Formula; Symmetry; Theory; Result
Sc6SnGe2Se3; C2/m; DFT (r2SCAN); "closest Sc–Ge contact distance 2.70 angstrom; closest Sc–Se contact distance 2.73 angstrom; closest Sc–Sn contact distance 2.84 angstrom"
K2H2P2O6·2H2O; P2_1/c; DFT (r2SCAN); "closest H–O contact distance 0.97 angstrom; closest P–O contact distance 1.50 angstrom; closest K–O contact distance 2.78 angstrom"
Sr2ZnHfSe5; Cmc21; r2SCAN+rVV10; "closest Zn–Se contact distance 2.36 angstrom; closest Hf–Se contact distance 2.61 angstrom; closest Sr–Se contact distance 3.04 angstrom"
Hf2ZrCo; Pnma; DFT (r2SCAN); "closest Hf–Co contact distance 2.53 angstrom; closest Zr–Co contact distance 2.53 angstrom"
Ca2Pt3CuSn4; P-4m2; DFT (r2SCAN); "closest Pt–Sn contact distance 2.61 angstrom; closest Cu–Sn contact distance 2.64 angstrom; closest Ca–Sn contact distance 3.43 angstrom"
YAgTeSe; P2_1; r2SCAN+rVV10; "closest Ag–Se contact distance 2.76 angstrom; closest Ag–Te contact distance 2.81 angstrom; closest Y–Se contact distance 2.83 angstrom"
La5FeAg2; Pbam; DFT (r2SCAN); "closest La–Fe contact distance 2.45 angstrom; closest La–Ag contact distance 3.19 angstrom"
V7Au; Pm-3; DFT (r2SCAN); "shortest V–V distance 2.32 angstrom; closest V–Au contact distance 2.70 angstrom"
CuV3(PO4)4; Pm; r2SCAN+U; "closest P–O contact distance 1.50 angstrom; closest Cu–O contact distance 1.86 angstrom; closest V–O contact distance 1.89 angstrom"
Ca2LaSc; P4mm; DFT (r2SCAN); "closest La–Sc contact distance 3.39 angstrom; closest Ca–Sc contact distance 3.52 angstrom; shortest Ca–Ca distance 3.85 angstrom"
Sc2Mn3Ir; C2/m; DFT (r2SCAN); "shortest Mn–Mn distance 2.52 angstrom; closest Mn–Ir contact distance 2.62 angstrom; closest Sc–Ir contact distance 2.98 angstrom"
C4H14Cl2N2OV; C2/c; r2SCAN+rVV10; "closest N–H contact distance 1.02 angstrom; closest H–C contact distance 1.09 angstrom; closest V–O contact distance 1.59 angstrom; closest V–Cl contact distance 2.30 angstrom"
La8CoIrPd2; P2/m; DFT (r2SCAN); "closest La–Co contact distance 2.77 angstrom; closest La–Ir contact distance 2.89 angstrom; closest La–Pd contact distance 2.89 angstrom"
PdHg; P2_13; DFT (r2SCAN); closest Pd–Hg contact distance 2.79 angstrom
Pt2InGe; Pbcm; DFT (r2SCAN); "closest Pt–Ge contact distance 2.52 angstrom; closest Pt–In contact distance 2.78 angstrom"
C3H6N8; P-1; r2SCAN+rVV10; "closest H–N contact distance 1.01 angstrom; closest C–N contact distance 1.31 angstrom"
ordered BiAs0.5P0.5; R3m; r2SCAN+rVV10; "closest Bi–P contact distance 2.71 angstrom; closest Bi–As contact distance 2.78 angstrom"
Ag2HgCl4; I-4; r2SCAN+rVV10; "closest Hg–Cl contact distance 2.54 angstrom; closest Ag–Cl contact distance 2.60 angstrom"
ZrNb2Sn; Cmcm; DFT (r2SCAN); "shortest Nb–Nb distance 2.83 angstrom; closest Nb–Sn contact distance 2.88 angstrom; closest Zr–Sn contact distance 2.92 angstrom"
Zr4AlSnC2; P-6m2; DFT (r2SCAN); "closest Zr–C contact distance 2.30 angstrom; closest Zr–Al contact distance 3.05 angstrom; closest Zr–Sn contact distance 3.11 angstrom"
Sc2Au3Al; P-3m1; DFT (r2SCAN); "closest Au–Al contact distance 2.75 angstrom; closest Sc–Au contact distance 2.82 angstrom"
K4Na2Pd(HIO6)2·8H2O; P-1; DFT (r2SCAN); "closest H–O contact distance 0.97 angstrom; closest I–O contact distance 1.83 angstrom; closest Pd–O contact distance 2.00 angstrom; closest Na–O contact distance 2.34 angstrom; closest K–O contact distance 2.68 angstrom"
TaNi7Pt4; P-1; DFT (r2SCAN); "closest Ni–Pt contact distance 2.52 angstrom; shortest Ni–Ni distance 2.55 angstrom; closest Ta–Ni contact distance 2.56 angstrom"
NaFeAs2O7; C2; r2SCAN+U; "closest As–O contact distance 1.67 angstrom; closest Fe–O contact distance 1.99 angstrom; closest Na–O contact distance 2.23 angstrom"
Y3PtZn3Si2; P-62m; DFT (r2SCAN); "closest Zn–Si contact distance 2.67 angstrom; closest Pt–Zn contact distance 2.68 angstrom; closest Y–Pt contact distance 2.85 angstrom"
Mn24Fe5; Fmm2; DFT (r2SCAN); "shortest Mn–Mn distance 2.33 angstrom; closest Mn–Fe contact distance 2.59 angstrom; shortest Fe–Fe distance 2.67 angstrom"
Pd8ZnAl2; C2/m; DFT (r2SCAN); "closest Pd–Al contact distance 2.48 angstrom; closest Pd–Zn contact distance 2.53 angstrom"
Co2Ir3Pt2; Cmmm; DFT (r2SCAN); "closest Co–Pt contact distance 2.61 angstrom; closest Co–Ir contact distance 2.63 angstrom; shortest Ir–Ir distance 2.69 angstrom"
K2TlSbCl6; R3; r2SCAN+rVV10; "closest Sb–Cl contact distance 2.60 angstrom; closest K–Cl contact distance 3.09 angstrom; closest Tl–Cl contact distance 3.11 angstrom"
Cs2Co(SO4)2·6H2O Tutton's salt; -; r2SCAN+U; "closest H–O contact distance 0.98 angstrom; closest S–O contact distance 1.48 angstrom; closest Co–O contact distance 2.08 angstrom; closest Cs–O contact distance 3.06 angstrom"
ScMgGa4; Immm; DFT (r2SCAN); "shortest Ga–Ga distance 2.54 angstrom; closest Mg–Ga contact distance 2.86 angstrom; closest Sc–Ga contact distance 2.93 angstrom"
Ta4W3Al; Pmmm; DFT (r2SCAN); "closest Ta–W contact distance 2.75 angstrom; closest Ta–Al contact distance 2.79 angstrom"